Calculated properties

We ran HISS on O_i near the a-Al2O3/bixbyite In2O3(001) interface (2.7 Å into the amorphous Al2O3 from interface 2, bonded to 1 Al + 1 In + 1 O at charge +2, bonded to 3 Al at charge -2) (remark: one site in one model; a metastable level in HSE06; not converged with the cell's size; its depth differs with its charge; the same calculation in HSE06 missed its lab check) and found that its thermodynamic charge transition level ε(+2/+1) above the valence-band maximum of bixbyite In2O3 is 1.96 eV.